Calculated properties

## Mo2S3Se (P3m1), +1.2% shear deformation between [11-20] and [0001]
PBE+D3(BJ) results
mean NN distance: 2.421 angstrom
shortest Mo nearest-neighbour distance: 2.396 angstrom
maximum first-shell Mo–neighbour separation r_max: 2.517 angstrom

## antiperovskite Mn3AlN (Pm-3m)
PBEsol results
net spin moment: 0.55 μB/atom

## ZrNiLi2O4 (C2/m), -1.6% strain applied along the [010] axis
PBE results
calculated bandgap energy: 1.21 eV

## SnTiCa2O6 (I4/m)
LDA results
remark: doubtful
directionally averaged hole effective mass (harmonic mean): 2.198 m0

## InSbSeTe2, sheet
PET-OMAD-S (machine-learned potential) results
remark: without LO-TO splitting
top zone-centre optical mode: 181 cm^-1

## cubic barium metatitanate, -1% strain applied along the [111] axis
PET-MAD-S 1.6 (machine-learned potential) results
strain energy per atom: 1.233 meV atom⁻¹
stress along the uniaxial loading direction (positive for tension): -3.096 GPa

## TaHfB2 (P4/mmm), cell parameters taken from HfTaC2
PBEsol results
C13: 120.6 GPa
C33: 733.1 GPa
C44: 117.6 GPa
ν_VRH: 0.274
v_L (polycrystal): 6.319 km s⁻¹
transverse sound velocity v_t of the polycrystalline aggregate: 3.524 km s⁻¹

## antiperovskite ZnNi3C
SevenNet-0 (machine-learned potential) results
V/N: 10.7 Å^3/atom